Calculated properties

| Compound | Space group | Case | Method | Remark | Result |
|---|---|---|---|---|---|
| Ta4NbWC2N4 | Imm2 | - | PBE | - | formation energy -0.8 eV per atom |
| CdZn3S4 | P3m1 | In on the Cd site, site fraction 1/4 | HSEsol | doubtful | net spin moment of the cell 0.500 μB; largest spin moment on one atom 0.100 μB |